Computed values

We ran B2GP-PLYP-D3(BJ)//ωB97X-D3(BJ) on the gas-phase dissociative electron attachment e⁻ + Hf(EtCp)(NMe2)2 → Hf(EtCp)(NMe2) + NMe2⁻ (remark: not checked against measurements) and found that its thermochemical threshold at 0 K is 3.66 eV.
We ran r2SCAN+rVV10 on the reaction SiPh(OMe)3 → C9H13O3Si* + H* (by C-H scission; SiPh(OMe)3 = trimethoxy(phenyl)silane) on Cu(111) (clean surface) (1.48 nm² surface unit cell) (remark: not checked against measurements) and found that its reaction energy with the products still adsorbed, referenced to the separated reactants is -0.81 eV.
We ran r2SCAN+rVV10 on a F-for-Se substitution in GeAsSe in Pnna, #52 and found that its QTAIM charge of the F atom with the defect in the +1 charge state is -0.75 e, its QTAIM charge of the F atom with the defect in the 0 charge state is -0.75 e and its QTAIM charge of the F atom with the defect in the -1 charge state is -0.77 e.
We ran r2SCAN+rVV10 on zinc cluster containing 2 atoms, supported on tungsten(110) (non-reacted adsorption configuration) (remark: this method missed its lab check) and found that its energy of the heaped or upright form less the flat-lying form is 1.45 eV.
When Ag_Si substitution at the Σ11 (113)[1-10] STGB in CaF2-type CoSi2 (number of solute atoms per unit GB area = 1.07 nm⁻²) is calculated with RPBE (remark: not checked against measurements), the lowest segregation energy relative to the same kind of site in bulk CoSi2 (negative if bound) is -1.34 eV.
When the aqueous oxidation of the Si-H bond of SiH(SiH3)2-H (a cluster model of silicon) by H2O2 with HCl (3 additional explicit water molecules, 1 M preassociated etchant, single-step oxidation) is calculated with r2SCAN-D4/SMD//B3LYP-D4 (remark: this method missed its lab check; the change with temperature is unreliable), the base-10 logarithm of the per-bond Eyring rate in s⁻¹ at 80 °C and a pre-associated etchant concentration of 1 mol L⁻¹ is -1.2.
When Mo3 cluster adsorbed on monolayer MoTe2 (most stable configuration found, no reaction with the surface) is calculated with DFT-PBEsol (remark: the same calculation in r2SCAN+rVV10 missed its lab check; the flat form isn't level), the ΔE per atom relative to bulk metal is 3.57 eV and the per-atom atomisation energy of the adsorbed cluster into gas-phase atoms, leaving the clean slab is 3.55 eV.
When CaRhIn4 in Pmma (r2SCAN structure, axes b < c < a) is calculated with DFT-PBEsol, the ⟨vF⟩ is 7.49 ×10⁵ m/s.
When a Ga atom (neighbours O at 1.78, 1.82 and 1.91 Å; nearest metal In at 3.09 Å; 1.77 Å from the defect) at an O vacancy (charge +1; the missing O was bonded to 2 In and 1 Ga; nearest metals In at 1.7 Å, Ga at 1.8 Å, In at 2.5 Å, Ga at 2.9 Å and Zn at 3.0 Å) in amorphous In-Ga-Zn oxide (In:Ga:Zn = 2:3:1) is calculated with HSE06 on r2SCAN geometries (remark: a learned potential made the glass; this form is never the stable one in HSE06), the s-like net spin within the atom's PAW radius is 0.038 electrons, the spin-up minus spin-down p occupancy of the atom's PAW sphere is 0.071 electrons and the d-orbital spin population in the atom's PAW sphere is 0.015 electrons.
When the gas-phase reaction SCl2 → SCl + Cl is calculated with ωB97M(2)//PBE0-D3(BJ) (remark: not checked against measurements), the bond dissociation enthalpy, ΔH_298 is 250.5 kJ/mol.
When a Ga atom (bonded to 5 O; 3.82 Å from the defect) at an O vacancy holding two H (charge 0; as two H on metals; the missing O was bonded to 1 In, 2 Ga and 1 Zn; nearest metals Ga at 1.8 Å, Ga at 2.1 Å, In at 2.1 Å, Zn at 2.6 Å and Zn at 3.6 Å) in amorphous In-Ga-Zn oxide (In:Ga:Zn = 1:2:1) is calculated with HSE06 on r2SCAN geometries (remark: such values missed their lab check; a learned potential made the glass), the nuclear quadrupole coupling constant C_Q of ⁷¹Ga is 27.1 MHz.
We ran r2SCAN-D4//ωB97X-D3(BJ) on gaseous MoCp2(NH2)2⁻ (doublet, anion of: diamidobis(cyclopentadienyl)molybdenum) (remark: a ground state's spin is unsure) and found that its electronic energy difference E(quartet) − E(doublet) is 0.08 eV.
When a vacuum-separated ZrO2 (010) slab containing 8 cation planes and constructed from the non-centrosymmetric orthorhombic structure (space group Pca2_1) (polar c axis, bare surfaces) is calculated with r2SCAN+rVV10 (remark: not checked against measurements), the projection of the mid-slab polar displacement onto its bulk direction, normalized by the bulk magnitude is 107 %, the magnitude of the in-plane relative cation–anion displacement in the middle of the slab is 0.311 Å and the magnitude of the out-of-plane cation off-centering relative to the anions at the slab center is 0.000 Å.
When the gas-phase dissociative ionization e⁻ + MoCpCl2 → MoCl2 + Cp⁺ + 2 e⁻ is calculated with r2SCAN-D4//ωB97X-D3(BJ) (remark: not checked against measurements), the thermochemical threshold at 0 K is 11.86 eV.
When the fcc rhodium (111) junction with a 2-atomic-plane rock-salt TiN(001) liner (bottom-to-top order, 16:11:16 commensurate interface supercell (surface cells per layer), max. strain 1.6%, layer-to-layer twist of close-packed rows 4°, then 4°, top and bottom electrodes aligned) is calculated with LAK + Landauer transport (remark: the same calculation in r2SCAN missed its lab check on sharp joins of pure metals; an idealized interface), the areal resistance is 1.95 fΩ m², the mean probability of electron backscattering at the interface is 81.3 % and the areal Landauer conductance is 0.4175 ×10¹⁵ S/m².
When a full inhibitor layer of isopropanol (bound by iPrOH + OH* → C3H7O* + H2O) on a-Al2O3 (7.2 OH/nm²) (3.6 molecules per nm² in a 1.11 nm² surface cell) is calculated with r2SCAN+rVV10 (remark: one patch of a glass that a learned potential made; the slab has a lower form), the largest opening diameter after removal of the most weakly bound molecule is 4.4 Å, the fraction of the surface shadowed by the molecules' van der Waals spheres is 0.82, the widest opening diameter is 1.8 Å and the mean top-atom height of the adsorbed molecules above the surface is 2.8 Å.